DFT results

According to HSE06 on r²SCAN geometries, an O atom (bonded to 2 In and 1 Zn; to 3 In and 1 Zn without the defect; 2.15 Å from the defect) at an O vacancy (charge +2; the missing O was bonded to 2 In and 1 Zn; nearest metals Zn at 2.1 Å, In at 2.5 Å, In at 2.5 Å, Zn at 2.6 Å and In at 3.4 Å) in a-In-Zn-O (cation ratio In:Zn = 5:1) (remark: such values missed their lab check; a learned potential made the glass; the sign means little, as η is near 1) has a quadrupole coupling C_Q of ¹⁷O of -3.60 MHz.
At the HSE06 on r²SCAN geometries level, an O atom (bonded to 3 In and 1 Zn; 3.37 Å from the defect) at an O vacancy with one H 4.2 Å away (charge -1; as H on metal; the missing O was bonded to 2 In and 1 Zn; the metals nearest to the vacant site are In at 1.6 Å, In at 1.8 Å, Zn at 2.2 Å, Zn at 2.6 Å and In at 3.4 Å) in a-InGaZnO<sub>4</sub> (low density, 5.24 g/cc) (remark: such values missed their lab check; a learned potential made the glass; metals trap two of the electrons, and in HSE06 such forms are almost never as stable as charge +1; the sign means little, as η is near 1) shows a quadrupole coupling C_Q of ¹⁷O of -3.68 MHz.
According to r2SCAN, an O atom (bonded to 1 In, 2 Ga and 1 Zn at 1.88 to 2.32 Å) in amorphous multicomponent oxide with In, Ga and Zn cations in a mole ratio of 1:2:1 (melt-quench model no. 7, without defects) (remark: such values missed their lab check; a learned potential made the glass) has a quadrupole coupling C_Q of ¹⁷O of 3.19 MHz and a field-gradient asymmetry η of 0.74.
At the HSE06 on r²SCAN geometries level, an O atom (bonded to 1 In, 1 Ga and 1 Zn; 3.40 Å from the defect) at an O vacancy holding one H (charge -1; as H on metal; the missing O was bonded to 1 Ga and 2 Zn; nearest metals Zn at 1.6 Å, Ga at 1.6 Å, Zn at 2.6 Å, Zn at 2.7 Å and Zn at 3.4 Å) in amorphous In-Ga-Zn oxide (In:Ga:Zn = 2:1:1) (remark: such values missed their lab check; a learned potential made the glass; it may ionize in a larger cell; metals trap two of the electrons, and in HSE06 such forms are almost never as stable as charge +1) shows a quadrupole coupling C_Q of ¹⁷O of -3.43 MHz.
At the r2SCAN level, an O atom (bonded to 3 Ga; 2.86 Å from the defect) at interstitial H (charge -1; as H on metal; nearest metals Ga at 1.6 Å, Zn at 1.8 Å, Ga at 2.8 Å, Ga at 2.9 Å and Ga at 3.0 Å) in amorphous multicomponent oxide with In, Ga and Zn cations in a mole ratio of 1:4:1 (remark: such values missed their lab check; a learned potential made the glass; usually not the lowest form at this charge) shows a quadrupole coupling C_Q of ¹⁷O of 5.58 MHz and a field-gradient asymmetry η of 0.29.
According to LAK on r²SCAN geometries, an O atom (bonded to 3 Ga; 3.53 Å from the defect) at an O vacancy with two H 4.2 and 7.2 Å away (charge +2; as one H on metal and a hydroxyl; the missing O was bonded to 3 Ga; the metals nearest to the vacant site are Ga at 1.9 Å, Ga at 2.2 Å, Ga at 2.3 Å, Ga at 3.0 Å and Ga at 3.0 Å) in amorphous In-Ga oxide (In:Ga = 1:5) (remark: such values missed their lab check; a learned potential made the glass) has a quadrupole coupling C_Q of ¹⁷O of 5.20 MHz.
According to r2SCAN, an O atom (bonded to 4 Zn at 1.95 to 2.05 Å) in amorphous multicomponent oxide with In, Ga and Zn cations in a mole ratio of 1:1:4 (melt-quench model no. 6, without defects) (remark: such values missed their lab check; a learned potential made the glass) has a quadrupole coupling C_Q of ¹⁷O of 2.22 MHz and a field-gradient asymmetry η of 0.81.
At the LAK on r²SCAN geometries level, an O atom (bonded to 1 Ga and 2 Zn; 3.44 Å from the defect) at interstitial H (charge -1; as H on metal; nearest metals Zn at 1.6 Å, Zn at 1.6 Å, Ga at 2.7 Å, Ga at 3.0 Å and Ga at 3.4 Å) in a-Ga-Zn-O (cation ratio Ga:Zn = 1:1) (remark: such values missed their lab check; a learned potential made the glass; usually not the lowest form at this charge; includes a lasting rearrangement of the glass) shows a quadrupole coupling C_Q of ¹⁷O of 4.95 MHz.